DFT results

formula	symmetry	system	method	E(ε) − E(0) [meV per atom]	axial stress under uniaxial loading (tensile positive) [GPa]
GaBP2	R3m	+3% uniaxial strain along [11-20]	DFT-PBE	7.680	4.949
magnesium oxide (MgO)	-	+1.6% strain along [001], no Poisson relaxation	PET-OMAD-S (machine-learned potential)	2.089	4.284